Computed values

At the r²SCAN+rVV10 level, the reaction Mo(CO)6 → Mo(CO)5* + CO* at a full inhibitor layer of 1-octanethiol (bound by OctSH → C8H17S* + ½ H2; 6.1 per nm²) on W(110) (clean surface) (1.48 nm² cell) (remark: not checked against measurements; the inhibitors move aside, over an unknown barrier; the top may be a constrained point on the way into the layer) shows a TS energy relative to separated reactants of 4.52 eV and a shift of the transition-state energy by the inhibitor, inhibited less uninhibited surface, each at its best site of 10.13 eV.
According to ωB97M-V//r²SCAN+rVV10, the reaction Hf(NMe2)4 → HfC8H24N4(H)* (in which the surface's O-H bond parts, with what it took from the surface in brackets; Hf(NMe2)4 = tetrakis(dimethylamido)hafnium) at a full inhibitor layer of p-toluidine (bound by toluidine + OH* → C7H8N* + H2O; 4.2 per nm²), less one molecule per cell, on amorphous HfO2 with 6.7 OH per nm² (1.19 nm² cell) (remark: not checked against measurements; one patch of a glass that a learned potential made) has a TS energy relative to separated reactants of -0.45 eV, an activation energy E_a referenced to the adsorbed state of 0.68 eV and a ΔE, separated reactants → adsorbed products of -1.02 eV.
At the rev-vdW-DF2//r²SCAN+rVV10 level, the reaction O-H* + Ru(PhEt)(Et-chd) → O-Ru(PhEt)(Et-chd·H)* (Ru(PhEt)(Et-chd) = (1-ethyl-1,4-cyclohexadiene)(ethylbenzene)ruthenium) on O-covered TiN(111) (1 ML O in the sites the next N layer would occupy), 1/3 of the O carrying H (0.93 nm² cell) (remark: r2SCAN+rVV10 missed its lab check on barriers; a higher saddle may lie on the way) shows a TS energy relative to separated reactants of 0.53 eV.
According to optB88-vdW//r²SCAN+rVV10, the reaction C3H8ClSi* + H2O → SiMe3Cl + OH* at a full inhibitor layer of chlorotrimethylsilane (bound by SiMe3Cl → SiC3H8Cl* + ½ H2; 2.5 per nm²) on Ru(0001) (clean surface) (1.57 nm² cell) (remark: r2SCAN+rVV10 missed its lab check on layers' densities and losses; a barrierless path may exist; a higher saddle may lie on the way; other bonds change too; some of the layer's molecules broke further as it was packed) has a TS energy relative to separated reactants of 0.00 eV and a largest barrier from a minimum on the path itself of 0.71 eV.